Calculated properties

[TM] RuCo8 [I4/mmm] (remark: doubtful: it includes the strain energy of another functional's geometry): ΔEf = 0.09 eV/atom
[DFT-PBEsol] Nb3MnSe6 [P6322]: a = 5.984 Å, lattice parameter c = 12.62 Å